Calculated properties

Cs2PdS2 (Immm), (010) surface, 11.0 Å film by HSE06 => surface energy 0.47 J/m²
Ba4Cu8Te3Se5 (Pm, monoclinic) by MACE-MPA-0 (machine-learned potential) => transverse speed of sound in a polycrystal 1.820 km/s, elastic Debye temperature 209.9 K
Ag8Sb(100) slab (I4/mmm, tetragonal), 13.0 Å film by HSE06 => density of states within about 0.2 eV of the Fermi level 0.285 states/eV per atom
Ni7RuSi12 (C222) by PBEsol => energy of formation -0.30 eV per atom